DFT results

GaTi2SiN5 in P21/c | r²SCAN | volume 10.6 Å³ per atom
Li2Fe3N3 in Cm | r²SCAN | volume 9.9 Å³ per atom
ScIn2N3 in Pc | r²SCAN | volume 14.2 Å³ per atom
AcFe5P3 in Cmcm | r²SCAN | volume 14.9 Å³ per atom